Simulation summary

lithium strontium phosphide LiSrP (P-6m2, hexagonal)
functional: DFT-PBEsol
ΔEf: -0.93 eV per atom

RuIr2Zn6Pd3 (Cmmm)
functional: DFT-PBEsol
mean density of states in a window of roughly ±0.4 eV centred on EF: 0.561 states/eV per atom
shear modulus (VRH average): 71.99 GPa
Young's modulus E in the Hill approximation: 192.3 GPa
largest normal-mode wavenumber at the simulation cell's Brillouin-zone center: 241.0 cm-1
polycrystalline Poisson's ratio ν (Hill average): 0.336
polycrystalline longitudinal elastic wave velocity vl: 4.864 km/s

AlCdPSe (R3m, rhombohedral)
functional: hybrid DFT (HSE06)
calculated band gap Eg: 2.35 eV

double perovskite Ba2YSbO6 (Fm-3m)
functional: DFT-PBEsol
remark: without LO-TO splitting
maximum zone-center phonon frequency (no LO-TO splitting): 750 cm-1

LiScAuAl (F-43m)
functional: DFT (LDA)
remark: doubtful
total (electronic + ionic) dielectric constant: 24.0

AsB₃Bi₄In₂ (R3m, rhombohedral)
functional: hybrid DFT (HSE06)
ΔEf: 0.50 eV per atom

intermetallic AlGa (P-6m2, hexagonal)
functional: DFT-PBEsol
calculated band gap Eg: 0.00 eV

GeIn₂MgN₄ (I-42m, tetragonal)
functional: vdW-DF2
ΔEf: -0.21 eV per atom

D023 InPd₃, (100) in-plane biaxial strain of -1%
functional: hybrid DFT (HSE06)
remark: without LO-TO splitting
maximum zone-center phonon frequency (no LO-TO splitting): 206 cm-1

SrCaGe2Se4 (P2/m), +1.2% biaxial strain in the (001) plane
functional: DFT (r2SCAN)
d_max from Ca to its first coordination shell: 3.002 Å
(001) out-of-plane strain: -1.034 %

calcium magnesium selenide Ca₂MgSe₃ (P-3m1, trigonal)
functional: hybrid DFT (HSE06)
calculated band gap Eg: 3.18 eV

intermetallic Mg₂Y₃Al (P-3m1, trigonal)
functional: PET-OMAD-S (machine-learned potential)
c44: 22.28 GPa
polycrystalline Poisson's ratio ν (Hill average): 0.272
polycrystalline longitudinal elastic wave velocity vl: 4.605 km/s
isotropic aggregate VS: 2.578 km/s
Debye characteristic temperature from elastic data: 292.1 K

BrCl₂Rb (R-3m, rhombohedral)
functional: vdW-DF-cx
lowest zone-center optical phonon frequency (negative if imaginary): 64.87 cm-1

Cd4Zn2Se5Te (Cm)
functional: hybrid DFT (HSE06)
avg. distance from Zn to its 4 NNs: 2.556 Å

intermetallic RuRh₂Pt (I-4m2, tetragonal), uniaxial strain ∥ [001]: +1.5%
functional: WC
mean density of states in a window of roughly ±0.2 eV centred on EF: 1.198 states/eV per atom
average electron speed at the Fermi level: 4.455 10⁵ m/s
ΔE vs. the undeformed cell: 3.081 meV/atom
uniaxial stress (+ tensile, − compressive): 4.973 GPa

TiPdAl (P63/mmc)
functional: r2SCAN+rVV10
average volume per atom: 15.1 Å3/atom

titanium carbide Ti₃C₂ (R-3m, rhombohedral)
functional: DFT-PBEsol
average volume per atom: 11.8 Å3/atom

RhNiSi4 (R-3m)
functional: hybrid DFT (HSE06)
lowest zone-center optical phonon frequency (negative if imaginary): 85.06 cm-1

Ta2PtGa3 (R-3m)
functional: DFT (r2SCAN)
ρ: 13.76 g/cm3
mean NN distance: 2.660 Å
length of lattice vector a: 5.118 Å
length of lattice vector c: 12.23 Å
average distance from the Ga site to its 6 nearest neighbors: 2.545 Å

GeLi₂S₄Sr (I-42m, tetragonal)
functional: DFT-PBEsol
ΔEf: -1.29 eV per atom

AgCaClSe (R-3m, rhombohedral)
functional: r2SCAN+D3(BJ)
electron band mass: 0.38 m_0

HOSeY (P2₁/m, monoclinic)
functional: DFT-PBEsol
bulk modulus B: 66 GPa

gold copper indium telluride AuCuIn₂Te₄ (I-42m, tetragonal)
functional: HISS
electron band mass: 0.07 m_0

Cd2ZnSeTe2 (I-4m2)
functional: DFT (LDA)
electron band mass: 0.05 m_0

chromium copper selenide CrCuSe₄ (P2/m, monoclinic)
functional: DFT-PBEsol
bulk modulus B: 46 GPa

Bi₂O₅Si (Cmc2₁, orthorhombic)
functional: hybrid DFT (HSE06)
calculated band gap Eg: 4.06 eV

titanium oxide Ti₄O (Pm-3m, cubic), using the Zr₄O cell parameters
functional: r2SCAN+SOC
mean density of states in a window of roughly ±0.2 eV centred on EF: 0.874 states/eV per atom

Cd₂HgMgSeTe₃ (Cm, monoclinic)
functional: r2SCAN-L
hole effective mass (harmonic mean over directions): 0.273 m_0
ΔH_mix relative to MgCd₃SeTe₃ (Cm) and MgHg₃SeTe₃ (Cm): -0.224 meV/atom

indium aluminum nitride InAlN₂ (R-3m, rhombohedral), 3 GPa
functional: DFT-PBEsol
remark: without LO-TO splitting
maximum zone-center phonon frequency (no LO-TO splitting): 619 cm-1

copper lead antimonide CuPbSb (P2₁3, cubic)
functional: LAK
remark: doubtful: it includes the strain energy of another functional's geometry
ΔEf: 0.19 eV per atom

intermetallic MgPtIn (F-43m, cubic)
functional: DFT-PBEsol
mean density of states in a window of roughly ±0.2 eV centred on EF: 0.446 states/eV per atom
average electron speed at the Fermi level: 8.918 10⁵ m/s
shear modulus (VRH average): 24.25 GPa
Young's modulus E in the Hill approximation: 66.95 GPa
c11: 128.0 GPa
c12: 76.17 GPa

Ti2PtAl3 (P3m1)
functional: DFT (r2SCAN)
ΔEf: -0.35 eV per atom